Calculated properties

* α-cristobalite SiO2(101) with 4.9 NH2 per nm², band of the antisymmetric C-H stretch of CH3 bonded to C (5 modes per cell) at the reacting site after the step N-H* + Hf(NEtMe)4 → N-Hf(NEtMe)3* + HNEtMe, 1.6 nm² cell: rev-vdW-DF2 (remark: not checked against measurements; one of several forms of this termination; the product may have lower forms) I<sub>IR</sub> per cell (E ⊥ surface) 29 km/mol
* Si(100)-p(2×2) (clean, buckled dimers), band of the wag of CH2 bonded to C and N (mixed with the umbrella of CH3 bonded to C; 3 modes per cell) at the reacting site after the step Hf(NEtMe)4 → Hf(NEtMe)3* + NEtMe*, lateral cell size 1.2 nm²: PBEsol (remark: not checked against measurements; the product may have lower forms) I<sub>IR</sub> per cell (E ⊥ surface) 9.1 km/mol